First-principles data

free pair of neutral zinc and zirconium atoms, lowest electronic state found, positive if the Zr end is positive
functional: scalar-relativistic r2SCAN
dipole moment μ at an interatomic distance of 2.2 Å: 0.91 D
dipole moment μ at an interatomic distance of 2.4 Å: 0.72 D
dipole moment μ at an interatomic distance of 2.6 Å: 0.69 D